DFT results

crystal & case & functional & remark & result \\
\hline
bare TiSi2 (001) substrate (C54 phase) & C atom (bonded to 3 H and Al, and to Ti of the surface; one of 2 alike) of intact adsorbed AlMe2(OiPr), θ = 0.64 nm⁻² & r2SCAN on r2SCAN+rVV10 geometries & the thin slab distorts; the surface is metastable, as it has a lower form; a bond of the surface opens & net Bader charge of the carbon atom in the ground state -0.65 e; Bader atomic charge q(C) in the core-hole final state, hole charge counted -1.34 e; extra electrons in the adsorbate's Bader volumes with the core hole relative to the ground state (overestimate of charge transfer) 0.44; full span of initial-state C 1s XPS shifts within the set of like atoms (highest − lowest) 0.24 eV \\
Ga2O3 in the amorphous state & Ga atom (bonded to 4 O; 3.14 Å from the defect) at an O vacancy (charge 0; the missing O was bonded to 3 Ga; nearest metals Ga at 1.6 Å, Ga at 1.6 Å, Ga at 3.0 Å, Ga at 3.1 Å and Ga at 3.8 Å) & r²SCAN & such values missed their lab check; a learned potential made the glass; the sign means little, as η is near 1 & C_Q(⁷¹Ga) -28.6 MHz; electric-field-gradient (EFG) asymmetry η 0.94 \\
silicon & O-N pair (O_i–N_i), charge +1, atom: O with 3 Si at 1.77 to 1.83 Å, part of the defect & r2SCAN ΔSCF & such values missed their lab check; one k-point can split like atoms by about 0.3 eV & O 1s core-level shift with respect to the oxygen interstitial in the 0 charge state 2.09 eV; O 1s BE shift due to initial-state effects, relative to the O_i defect at q = 0 2.35 eV; O 1s XPS shift due to final-state effects (referenced to interstitial oxygen in the 0 charge state) -0.26 eV \\
amorphous Al2O3 with 7.2 F per nm² & C atom (bonded to H and 2 C; one of 5 alike) of intact adsorbed aniline, coverage 0.90 per nm² & r2SCAN ΔSCF on r2SCAN+rVV10 geometries & its lab check passed, but had no case like this; one small patch, and a learned potential made the glass; the surface is metastable, as it has a lower form; a bond of the surface opens & C 1s core ionization energy (relative to the vacuum level of the surface with no adsorbate, calibrated using one experimental peak) 290.89 eV \\